Simulation summary

the reaction Rh(MeCp)(chd)(g) → Rh(s) + cyclo[C(CH2)CHCHCHCH](g) + C6H6(g) + 3/2 H2(g), chd: 1,3-cyclohexadiene; ωB97M(2) with measured sublimation enthalpies (remark: the same calculation in ωB97M-V missed its lab check); reaction enthalpy at 298 K: 1.39 eV
bare TiN(100), reaction iPrOH → OiPr* + H* (by O-H scission, with the H going to the surface's N; iPrOH = isopropanol), 1.16 nm² cell; RPBE//r2SCAN+rVV10 (remark: r2SCAN+rVV10 missed its lab check on barriers; its electronic state is in doubt); activation energy from the adsorbed state: 0.49 eV; ETS relative to the separated reactants: 0.42 eV
dissociative electron attachment to gas-phase ZnCl(NH2) yielding Cl⁻ and Zn(NH2); r2SCAN-D4//ωB97X-D3(BJ) (remark: not checked against measurements); thermodynamic energy threshold E_thr at 0 K: 0.98 eV
BaAl2Si2 [I4/mmm], r2SCAN structure; LAK; specific Sharvin conductance, (001) plane: 0.149 ×10¹⁵ S/m²; specific Sharvin conductance, (100) plane: 0.168 ×10¹⁵ S/m²; specific Sharvin conductance, (110) plane: 0.171 ×10¹⁵ S/m²; specific Sharvin conductance, (101) plane: 0.169 ×10¹⁵ S/m²; specific Sharvin conductance, (111) plane: 0.172 ×10¹⁵ S/m²
SiH3(NiPr2) adsorbate on dimerized Si0.5Ge0.5(100), 2×1 reconstruction, every dimer atom carrying exactly one H, coverage 0.82 per nm², intact; rev-vdW-DF2//r2SCAN+rVV10 (remark: not checked against measurements; one random arrangement of the alloy); adsorption energy E_ads (negative = exothermic): -0.46 eV
isolated Ta⁰–Bi⁰ atom pair, lowest electronic state found, spin-unrestricted; scalar-relativistic r2SCAN (remark: spin-contaminated, so the true ground state's may differ); number of unpaired electrons (nα − nβ) at r = 1.5 Å: 2; number of unpaired electrons (nα − nβ) at r = 1.6 Å: 2
beta-Si3N4, Nb on the Si site (Nb_Si), net spin 0 μB at charge -3 and 1 μB at charge -4, in a metastable form at charge -3; DD-r2SCAN (remark: one charge is never the lowest (negative U); an unsure charge correction; such values missed their lab check); vertical emission energy for radiative capture of an electron by the defect in charge state -3: 0.68 eV; vertical optical transition energy for electron ionization at q = -4: 2.26 eV; Eem^vert (h⁺ capture, initial q = -4): 4.70 eV; vertical photoionisation energy for hole release from charge state -3: 6.27 eV
gas-phase release of a singly charged bromine cation from YBr3⁺ to form YBr2; ωB97M-V//ωB97X-D3(BJ) (remark: not checked against measurements); fragmentation energy at 0 K: 6.45 eV
AlN(0001), with NH2 on three in four of the top Al atoms and NH3 on the rest, after replacing 9.0 NH2 per nm² by F, removal of one surface atom as AlF3(g), 1.00 nm² cell; RPBE//r2SCAN+rVV10 (remark: not checked against measurements; an upper bound; the polar slab has an unscreened field); E_rem, lowest value among the sites found, any ligands sourced from the surface: 6.15 eV
a free-standing (001) film of 6 cation layers cut from tetragonal (P42/nmc) Hf0.5Zr0.5O2, indexed on a 3.6 × 3.6 × 5.2 Å cell, Hf and Zr in alternate planes, with 2 HCl taken up on each face per 26 Å² cell; PBEsol on r2SCAN+rVV10 geometries (remark: not checked against measurements); surface energy γ (mean of both faces, relative to the crystal and free HCl at 0 K): -0.19 J/m²; formation energy relative to monoclinic P21/c bulk and gas-phase HCl at 0 K: 55.1 meV per cation; ΔE_bulk of the parent phase relative to the m-phase (P21/c): 106.7 meV per cation; [E(slab + n HCl) − E(bare slab) − n E(HCl)]/n: -1.271 eV
gaseous TaHF2, name: difluorohydridotantalum; CCSD(T)//ωB97X-D3(BJ) (remark: not checked against measurements; a ground state's spin is unsure); vertical ionization energy: 8.41 eV; adiabatic IE: 8.16 eV; vertical first electron affinity: 0.92 eV; EA (adiabatic): 0.96 eV
4H-SiC, B–B complex (B_C–B_C), 4H polytype, charge +1, spin 1/2, on the quasi-cubic site of C and the quasi-cubic site of C, about C1 symmetry, nucleus: B with 4 Si at 1.94 to 2.12 Å, part of the defect, 2.68 Å from the atom with the most spin; HSE06 (remark: probably depends on the cell's size); e²qQ/h for ¹¹B: 2.90 MHz; EFG asymmetry parameter η: 0.41; net spin within the atom's Voronoi cell: 0.088 electrons; s-projected spin magnetization within the atom's PAW sphere: 0.003 electrons; integrated p spin density inside the atomic PAW sphere: 0.051 electrons
bare Mo(110) versus 4H-SiC(0001), with one H on each top Si atom, initial uptake of MoO2Cl2 after the inhibitor (dimethylamino)trimethylsilane (100 Pa; a full layer wherever it stays), precursor at 10 Pa; transition-state theory on optB88-vdW//r2SCAN+rVV10 (no better than guessing on published processes) (remark: r2SCAN+rVV10 missed its lab check on sticking probabilities; first steps on ideal surfaces, not a film's selectivity; the limits are for a further step that takes 1 s or no time; this approach missed its lab check on selectivity; uptake on Mo(110) may be too high); lower limit of log10 of the uptake rate on Mo(110) over that on H-terminated SiC (400 °C): 11.0; lower limit of log10 of the uptake rate on Mo(110) over that on H-terminated SiC (550 °C): 9.8; upper limit of log10 of the uptake rate on Mo(110) over that on H-terminated SiC (400 °C): 12.5; upper limit of log10 of the uptake rate on Mo(110) over that on H-terminated SiC (550 °C): 13.3
bond scission of adsorbed CH2C(C)NH2 that gives CHC(C)NH2* and H* on cobalt (0001); optB88-vdW//rev-vdW-DF2 (remark: not checked against measurements); reaction energy relative to isolated adsorbed species, without coadsorbate interactions: -0.06 eV
Ru(CH2CHCHCH2) adsorbed on Ru(0001); RPBE//rev-vdW-DF2 (remark: the same calculation in rev-vdW-DF2 missed its lab check); formation energy relative to Ru(s), CH4(g) and H2(g): 5.17 eV
isolated Mg⁰–As⁰ atom pair, lowest electronic state found, head-on collision, by centre-of-mass energy; scalar-relativistic ωB97M-V (remark: not checked against measurements); distance of closest approach at 1000 eV: 0.4617 Å; distance of closest approach at 3000 eV: 0.3054 Å
BN [F-43m], Al–vacancy complex (Al_B–V_B), in the lowest form on its migration path; PBEsol (remark: a rival form or path lies close; not checked against measurements); lowest principal value of the force dipole tensor at defect charge q = -3, Fermi level at the top of the valence band (positive when it dilates the crystal): 19.4 eV; intermediate principal double-force moment of the defect (elastic dipole, positive = expansive), charge -3, Fermi level at the top of the valence band: 29.9 eV; highest elastic dipole principal value for the defect with charge -3, Fermi level at the top of the valence band (expansion positive): 34.0 eV
reactant complex (RC) of the protolysis Al(CH3)2Cl(g) + CH3OH(g) → Al(CH3O)(CH3)2(g) + HCl(g), singlet; r2SCAN-D4//ωB97X-D3(BJ) (remark: not checked against measurements); enthalpy relative to the separated reactants at 298 K: -96.8 kJ mol⁻¹
W native oxide, modeled as a-WO3 with 4.1 OH/nm², tetrakis(tert-butoxo)hafnium adsorbed, 1.46 nm² cell; transition-state theory on r2SCAN+rVV10 (remark: not checked against measurements; one patch of a glass that a learned potential made); Arrhenius activation energy Ea,des for desorption of the intact molecule, T = 250 °C: 1.37 eV; log10 of the prefactor of molecular desorption in s⁻¹ at 250 °C: 20.9; log10 of the molecular desorption rate constant in s⁻¹ at 150 °C: 4.5; log10 of the molecular desorption rate constant in s⁻¹ at 250 °C: 7.7; log10 of the molecular desorption rate constant in s⁻¹ at 350 °C: 9.8; log10 of the molecular desorption rate constant in s⁻¹ at 450 °C: 11.3
reaction Co(tmeda)Cl* → Co(tmeda)* + Cl* on Al/Co-terminated CoAl(110), tmeda: tetramethylethylenediamine; rev-vdW-DF2 (remark: this method missed its lab check; the program warned about an electronic state); energy barrier for the surface reaction from the adsorbed initial state: 0.04 eV
an O vacancy near the interface of Al2O3 on GaN(0001), 4.7 Å into the amorphous Al2O3 from interface 2, the N face, (000-1), of GaN against Al2O3, total charge +1, reaction: H in the O vacancy → the vacancy + H on a nearby anion; HISS + transition-state theory with a kT/h prefactor (remark: one path at one site in one model; not checked against measurements); log₁₀ of the forward reaction rate (s⁻¹) including zero-point energy at 125 °C: -30.0; log₁₀ of the forward reaction rate (s⁻¹) including zero-point energy at 400 °C: -12.2; log10 of the reverse-reaction rate per second with zero-point vibrational energy correction, 125 °C: 10.9; log10 of the reverse-reaction rate per second with zero-point vibrational energy correction, 400 °C: 11.9
La–Ce co-doped polar o-phase HfO2 (Pca2_1) with La on 12.5% and Ce on 6.25% of cation sites, compensated by vacancies on 3.12% of O sites, stress-free, one quasi-random Hf26La4Ce2O62 cell; r2SCAN+rVV10 (remark: the polar phase is strongly distorted); effective CN of La: 7.1; mean bond distance of La to its bonded neighbours: 2.421 Å; effective CN of Hf: 6.5; mean bond distance of Hf to its bonded neighbours: 2.130 Å; effective CN of Ce: 7.4; mean bond distance of Ce to its bonded neighbours: 2.321 Å
SiCl2 adsorbed on the Ni/Si termination of NiSi(111); RPBE//rev-vdW-DF2 (remark: the same calculation in rev-vdW-DF2 missed its lab check); E_ads (negative if bound): -1.79 eV; formation energy taking HCl(g), SiH4(g) and H2(g) as reference states: -1.87 eV
elementary step CHCCCHC* → CHCC* + CHC* over the Si termination of C49-TiSi2(021) indexed with a < c < b; optB88-vdW//rev-vdW-DF2 (remark: not checked against measurements; the surface itself rearranges); reaction energy relative to isolated adsorbed species, without coadsorbate interactions: 0.17 eV
clean c-TaN(100) with a distorted structure, C atom (bonded to O and 2 C) of intact adsorbed hexafluoroacetylacetone (enol), coverage 0.65 per nm²; r2SCAN+rVV10 (remark: the thin slab distorts; the surface is metastable, as it has a lower form); C–O bond length: 1.33 Å; shortest C–C bond length: 1.37 Å; maximum C–C bond length: 1.52 Å; vertical distance above the highest heavy atom of the adsorbate-free surface: 1.8 Å
overlayer of NH2 on Al-terminated Al3Ta(110), 1.4 nm² cell; rev-vdW-DF2; surface work function at 5.7 adsorbates/nm²: 2.56 eV; mean Bader charge per adsorbate at 5.7 per nm²: -0.94 e; surface work function at 7.2 adsorbates/nm²: 2.44 eV
partially F-substituted Si(100)-(2×1):Cl (one Cl per dimer atom, 3.4 Cl nm⁻² exchanged for F), reaction Cl(surface) + 1/2 F2(g) → F(surface) + 1/2 Cl2(g), 1.18 nm² cell; RPBE//r2SCAN+rVV10 (remark: r2SCAN+rVV10 missed its lab check on metals); avg. reaction energy, zero to current coverage: -2.06 eV
removal of one hydrogen atom from a free CF3CF=CHF molecule to leave CF3CFCF, parent molecule: (Z)-1,2,3,3,3-pentafluoropropene; CCSD(T)//ωB97X-D3(BJ) (remark: not checked against measurements); 0 K bond dissociation energy: 4.97 eV
Wulff-shaped particle of θ (C2/m) Al2O3, bare, from bulk and surface energies alone; PBEsol on r2SCAN+rVV10 geometries (remark: the same calculation in r2SCAN+rVV10 missed its lab check); equivalent sphere diameter below which it is more stable than the α (corundum, R-3c) phase (at that phase's density): 3.4 nm
bixbyite In2O3 [Ia-3], interstitial O next to interstitial O, charge +1, spin 1/2, about C1 symmetry, nucleus: O with 1 O at 1.46 Å and 2 In at 2.08 to 2.24 Å, part of the defect, 2.64 Å from the atom with the most spin; HSE06; principal component of A(¹⁷O) with the smallest absolute value: 4.49 MHz; ¹⁷O HFC principal value Aii (second largest in magnitude): 4.89 MHz; oxygen-17 hyperfine interaction tensor eigenvalue farthest from zero: -9.86 MHz; core contribution to the ¹⁷O Fermi contact term: 3.65 MHz
the gas-phase dissociation CHI → CI + H; B2GP-PLYP-D3(BJ)//ωB97X-D3(BJ) (remark: not checked against measurements; a ground state's spin is unsure); 0 K bond dissociation energy: 3.38 eV
α-cristobalite SiO2 cut along the (101) plane and hydroxylated to 4.9 Q³ Si–OH groups per nm², etch step (*O)GeF3 + HF(g) → *OH + GeF4(g) (HF breaking the last Ge-O back bond; once the site has reacted with 2 HF; Ge in place of the reacting Si atom; the site also has a dative bond to *OH), 1.63 nm² cell; r2SCAN+rVV10 (remark: the reference surface relaxed to a lower form; the saddle covers only part of the step); Ge-F distance at the transition state (a bond that the reaction forms): 1.97 Å; O-H distance at the transition state (a bond that the reaction forms): 1.36 Å; fluorine–hydrogen separation in the transition state for the bond that breaks: 1.09 Å; Ge-O distance at the transition state (a bond that the reaction breaks, shorter of two): 1.89 Å; Ge-O distance at the transition state (a bond that the reaction breaks, longer of two): 4.00 Å; lower bound on the magnitude of the TS imaginary frequency: 598 cm-1